We ran r2SCAN+rVV10 on Ta(110)-supported Mg5 cluster (energetically best mounded or standing shape) and found that its smallest Mg-Mg separation within the cluster is 2.92 angstrom, its nearest-neighbor distance to a surface Ta atom is 2.93 angstrom, its net atomic charge summed over the cluster, Bader method is 3.26 e, its total Hirshfeld spin moment of the cluster is 0.0 Bohr magnetons and its cluster adhesion energy referenced to the unrelaxed gas-phase cluster in its supported shape (positive means bound) is 8.94 eV.

When Ir(111)-supported Mg5 cluster (energetically best mounded or standing shape) is calculated with r2SCAN+rVV10, the smallest Mg-Mg separation within the cluster is 2.98 angstrom, the nearest-neighbor distance to a surface Ir atom is 2.58 angstrom, the net atomic charge summed over the cluster, Bader method is 4.32 e, the total Hirshfeld spin moment of the cluster is 0.0 Bohr magnetons and the cluster adhesion energy referenced to the unrelaxed gas-phase cluster in its supported shape (positive means bound) is 11.30 eV.